Q: What does r2SCAN+rVV10 give for the (110) face of cubic BiCdNa [F-43m]?
A: The work function is 3.70 eV.

Task: estimate the r2SCAN result for the (105) face of tetragonal Al6CuOs3 [P4/mmm].
Answer: work function 4.65 eV

Task: estimate the r2SCAN result for the (11-20) face of rhombohedral Al3Ni4Sc [R-3m] (without spin polarization).
Answer: work function 4.31 eV

Task: estimate the r2SCAN result for the (0001) surface of W2Be2C3 [P63/mmc].
Answer: work function 3.43 eV

Q: What does r2SCAN give for the (013) face of orthorhombic AsMnNb [Pnma]?
A: The work function is 4.03 eV.

Task: estimate the r2SCAN result for the (100) surface of NaCo9Si4 [I4/mcm].
Answer: work function 3.95 eV

Q: What does r2SCAN give for the (211) face of tetragonal BeMn2 [I4/mcm]?
A: The work function is 4.33 eV.

Q: What does r2SCAN give for the (221) surface of Ni3AlH [Pm-3m] (no spin)?
A: The work function is 4.64 eV.

Task: estimate the r2SCAN result for the (100) surface of MnIrSi [Pnma].
Answer: work function 3.82 eV

Q: What does r2SCAN give for the (211) face of cubic Pt3Th [Pm-3m]?
A: The work function is 4.06 eV.

Q: What does r2SCAN give for the (013) face of orthorhombic HfMnSi [Pnma]?
A: The work function is 4.09 eV.

Task: estimate the r2SCAN result for the (103) face of tetragonal Ir2MoO6 [P4_2/mnm].
Answer: work function 5.04 eV

Q: What does r2SCAN give for the (101) face of tetragonal Hf5Zn4 [I4/mmm]?
A: The work function is 4.00 eV.

Task: estimate the r2SCAN result for the (11-20) face of hexagonal ordered CrTe0.5Se0.5 [P-6m2].
Answer: work function 4.44 eV

Task: estimate the r2SCAN result for the (310) face of tetragonal Co2InZr2 [P4/mbm].
Answer: work function 3.97 eV

Task: estimate the r2SCAN result for the (100) face of tetragonal NbO4Tc [I4_1md].
Answer: work function 4.68 eV

Task: estimate the r2SCAN result for the (001) face of tetragonal B4BaC4Ca [P4/nbm].
Answer: work function 1.80 eV

Task: estimate the r2SCAN result for the (211) face of orthorhombic LiN4Ta3 [Pnnm].
Answer: work function 4.10 eV

Task: estimate the r2SCAN+rVV10 result for the (60-1) face of monoclinic Bi5Cd2In2Li5 [C2/m].
Answer: work function 3.97 eV

Q: What does r2SCAN give for the (100) face of cubic triiron aluminide [Pm-3n]?
A: The work function is 4.02 eV.

Q: What does r2SCAN give for the (012) face of orthorhombic CoMn [Imma]?
A: The work function is 4.01 eV.

Task: estimate the r2SCAN result for the (100) surface of Cs2Au3 [Immm].
Answer: work function 2.27 eV

Task: estimate the PBEsol result for the (11-2) surface of Mn2B5 [C2/m] (no spin).
Answer: work function 5.21 eV

Q: What does r2SCAN give for the (110) face of orthorhombic Co3Pd2V [Pmmm]?
A: The work function is 4.69 eV.

Q: What does r2SCAN+rVV10 give for the (215) face of tetragonal Cr2Mn2Mo [I4/mmm]?
A: The work function is 4.06 eV.

Task: estimate the r2SCAN result for the (105) face of tetragonal AlMn2Pt2 [I4/mmm].
Answer: work function 4.46 eV

Q: What does r2SCAN give for the (011) face of orthorhombic OsW [Pmma]?
A: The work function is 4.71 eV.

Q: What does r2SCAN+rVV10 give for the (10-1) face of monoclinic Nb2Se9V [P2_1/m]?
A: The work function is 5.12 eV.

Task: estimate the r2SCAN result for the (110) face of cubic BPaRu3 [Pm-3m].
Answer: work function 3.86 eV

Q: What does r2SCAN give for the (001) face of tetragonal Pt3W [I4/mmm]?
A: The work function is 4.54 eV.

Task: estimate the r2SCAN result for the (201) surface of Fe2AlB2 [Pbam].
Answer: work function 4.72 eV

Task: estimate the r2SCAN result for the (112) surface of MgNiPd2 [P4/mmm].
Answer: work function 4.01 eV